Crystal  Symmetry  Theory  Splitting of the top two valence bands [eV]
BiAlGeO₅  Pbam, No. 55  DFT (r2SCAN)  0.42
AcRh(AsO₄)₂  C2/m, No. 12  DFT (r2SCAN)  0.56
K₄TlF₅  Immm, No. 71  DFT (r2SCAN)  2.12
C10H5ClF2N2OS  P-1  r2SCAN+rVV10  0.36
CaMg₃O₄  Cmmm, No. 65  DFT (r2SCAN)  0.01
Ca₂PF  Pmmn, No. 59  DFT (r2SCAN)  0.00
Tl2BaO4  Fd-3m  DFT (r2SCAN)  0.00
BaCdGeSe₄  Ama2, No. 40  r2SCAN+rVV10  0.03
C₁₅H₁₉NO  P1̄, No. 2  r2SCAN+rVV10  0.24
Na₂PmBiS₄  P2/m, No. 10  DFT (r2SCAN)  0.82
C₈H₁₅ClN₄O₃  P1̄, No. 2  r2SCAN+rVV10  0.09
Y₃O₃Te  R3̄, No. 148  DFT (r2SCAN)  1.93
NaAl11O17  R3m  DFT (r2SCAN)  0.00
Sr₂HfGeO₆  P4/mmm, No. 123  DFT (r2SCAN)  0.00
K2TlAsBr6  R3  r2SCAN+rVV10  1.40
GeRuTe  P2₁/c, No. 14  DFT (r2SCAN)  0.00